First-principles data

compound, symmetry, functional, result
ZnMo2O7, "P21, no. 4", DFT (r2SCAN), formation energy -1.9 eV per atom
CaSc2Ga6, "P6/mmm, no. 191", DFT (r2SCAN), states at the Fermi level 0.40 per eV per atom
Y10In3As3, "P-62m, no. 189", DFT (r2SCAN), magnetic moment 0.1 μB per atom
AuAl7, "Fm-3m, no. 225", DFT (r2SCAN), plasma frequency 7.01 eV; rms Fermi velocity 9.78 ×10⁵ m/s; resistivity times mean free path 10.5 ×10⁻¹⁶ Ω m²
EuGeRuO6, "P312, no. 149", DFT (r2SCAN), energy above hull 0.0 meV/atom; cohesive energy 5.22 eV/atom; density 6.32 g/cm³
Sc3Zr2Al3, "Immm, no. 71", DFT (r2SCAN), width of hyperbolic range 0.00 eV; mean interband ε2 from 800 to 2500 nm 38
In2(CN2)3, "R-3c, no. 167", DFT (r2SCAN), bulk over shear modulus 2.69; longitudinal sound speed 5.73 km/s; transverse sound speed 2.86 km/s; mean sound speed 3.20 km/s; Debye temperature 395 K; minimum lattice thermal conductivity 1.1 W/(m K)
UNF, "P4/nmm, no. 129", DFT (r2SCAN), "electrons per atom (filled shells, U 6d) 1.5; band centre from the valence band top (filled shells, U 6d) -4.53 eV; electrons per atom (filled shells, U 5f) 2.8; band centre from the valence band top (filled shells, U 5f) -0.96 eV; electrons per atom (filled shells, N 2p) 3.7; band centre from the valence band top (filled shells, N 2p) -3.51 eV"
CuMgPu2O8, "Cmmm, no. 65", DFT (r2SCAN), volume 12 Å³ per atom
BaAu2BiSb, P4/nmm, r²SCAN+rVV10, formation energy -0.6 eV per atom
YNi3Ga2, P-62m, DFT (r2SCAN), colour CIELAB (L*) 79; colour CIELAB (a*) -2; colour CIELAB (b*) 6; colour CIELAB (C*) 6
RbSrInCl6, "P-31c, no. 163", r²SCAN+rVV10 shifted to the HSE06 gap, refractive index at long wavelengths 1.63; electronic permittivity 2.67; refractive index at 589 nm 1.66; birefringence at long wavelengths 0.015; birefringence at 589 nm 0.016; Abbe number 41
WPt14Cu, "P4/mmm, no. 123", DFT (r2SCAN), unscreened plasma energy of free electrons 4.58 eV; least unscreened plasma energy over polarisations 3.77 eV; plasmonic quality −ε1/ε2 at 633 nm 0.82; sunlight absorbed by an opaque piece 24 %; daylight through a 10 nm film 14 %; width of hyperbolic range 0.00 eV
Ba2ZnGe3, P63/mmc, DFT (r2SCAN), wavelength (dip in reflectance) 540 nm; reflectance (dip in reflectance) 42 %
NaLa2BiO6, "P21/c, no. 14", r²SCAN shifted to the HSE06 gap, refractive index at 589 nm (at 18° from c) 2.06; refractive index at 589 nm (along b) 2.09; refractive index at 589 nm (at 16° from a) 2.10
Zr2Mo3Co, P63/mmc, DFT (r2SCAN), mean Bader charge (Zr) 1.40 e; mean Bader charge (Mo) -0.65 e; mean Bader charge (Co) -0.87 e